Mn$_2$Fe$_2$IrPtAl$_2$ (P$\bar{4}$m2) was studied in r²SCAN, where its elastic constant (C11) equals 284 GPa, its elastic constant (C12) equals 57.8 GPa, its elastic constant (C13) equals 145 GPa, its elastic constant (C33) equals 181 GPa, its elastic constant (C44) equals 107 GPa and its elastic constant (C66) equals 54.3 GPa. Within r²SCAN, Na$_3$Nd(BO$_3$)$_2$ (P2$_1$/c) is found to have an elastic constant (C44) of 35.3 GPa, an elastic constant (C55) of 27.9 GPa, an elastic constant (C66) of 21.2 GPa, an elastic constant (C15) of -14.5 GPa, an elastic constant (C25) of -5.0 GPa and an elastic constant (C35) of -7.2 GPa.